PET-OMAD-S (machine-learned potential) predicts that the (001) surface of PtCuAl4 in C2/m (14.1 Å film) has a surface energy γ of 1.8 J m-2.

r2SCAN meta-GGA gives the (100) surface of In5PAs4 in Imm2 (8.5 Å film) a surface energy γ of 0.6 J m-2.

DFT (PBEsol) predicts that the (110) surface of V2CrMn in Fm-3m (8.1 Å film) has a surface energy γ of 3.4 J m-2.

DFT (PBEsol) predicts that the (010) surface of TaCo in Cmcm (12.4 Å film) has a surface energy γ of 3.0 J m-2.

r2SCAN meta-GGA gives the (100) surface of Ga4SrY in No. 119 (film thickness 8.4 Å) a surface energy γ of 1.1 J m-2.

r²SCAN+D3(BJ)-ATM+SOC predicts that the (11-20) surface of RhS2Te in No. 166 (film thickness 5.3 Å) (remark: doubtful: it includes the strain energy of another functional's geometry) has a surface energy γ of 0.9 J m-2.

r²SCAN+D3(BJ) predicts that the (001) surface of O4SbSc in No. 14 (film thickness 13.2 Å) has a surface energy γ of 1.8 J m-2.

DFT-LDA gives the (110) surface of CaLa2Mg in No. 99 (film thickness 5.2 Å) (remark: doubtful: it includes the strain energy of another functional's geometry) a surface energy γ of 0.7 J m-2.

r2SCAN meta-GGA predicts that the (001) surface of Ca3RhSr in No. 2 (film thickness 21.1 Å) has a surface energy γ of 0.5 J m-2.

DFT (PBEsol) gives the (100) surface of AgPS in No. 62 (film thickness 17.7 Å) a surface energy γ of 0.3 J m-2.

PET-MAD-S 1.6 (machine-learned potential) gives the (100) surface of BiFrPb in No. 44 (film thickness 10.3 Å) a surface energy γ of 0.2 J m-2.

vdW-DF-cx gives the (010) surface of PtSn4-type IrSn4 (film thickness 11.5 Å) (remark: doubtful: it includes the strain energy of another functional's geometry) a surface energy γ of 0.9 J m-2.

DFT (PBEsol) predicts that the (11-20) surface of Ga5P2Sb3 in No. 160 (film thickness 8.3 Å) has a surface energy γ of 0.5 J m-2.

MS-PBEl predicts that the (110) surface of AlIn4Mg5 in No. 123 (film thickness 9.0 Å) (remark: doubtful: it includes the strain energy of another functional's geometry) has a surface energy γ of 0.7 J m-2.

r2SCAN meta-GGA predicts that the (100) surface of GeTi2 in No. 129 (film thickness 11.0 Å) has a surface energy γ of 2.2 J m-2.

HSE06 hybrid DFT gives the (100) surface of Hf3Te in No. 82 (film thickness 11.1 Å) (remark: doubtful: it includes the strain energy of another functional's geometry) a surface energy γ of 1.7 J m-2.